* Ir (Fm-3m), interstitial He, under 1 bar of He, if no compound forms: RPBE on rescaled r²SCAN geometries (remark: not checked against measurements) log10 of the solubility in He atoms per host atom (100 °C) -95.3, log10 of the solubility in He atoms per host atom (400 °C) -55.0, log10 of the solubility in He atoms per host atom (800 °C) -36.4
* Rh (Fm-3m), interstitial He, under 1 bar of He, if no compound forms: PBEsol on rescaled r²SCAN geometries (remark: not checked against measurements) log10 of the solubility in He atoms per host atom (100 °C) -75.5, log10 of the solubility in He atoms per host atom (400 °C) -44.2, log10 of the solubility in He atoms per host atom (800 °C) -29.7
* wolfram (W) (Im-3m), He interstitial, at 1 bar He, assuming no compound formation: PBEsol on rescaled r²SCAN geometries (remark: not checked against measurements) log10 of the solubility in He atoms per host atom (100 °C) -89.0, log10 of the solubility in He atoms per host atom (400 °C) -51.7, log10 of the solubility in He atoms per host atom (800 °C) -34.5
* nickel monosilicide (NiSi) (Pnma), He interstitial, at 1 bar He, assuming no compound formation: r²SCAN (remark: not checked against measurements) log10 of the solubility in He atoms per host atom (100 °C) -61.3, log10 of the solubility in He atoms per host atom (400 °C) -37.1, log10 of the solubility in He atoms per host atom (800 °C) -25.8